DFT results

Zr2SiN4 (space group Pnma, #62) was studied in r²SCAN, where its formation energy equals -1.37 eV/atom.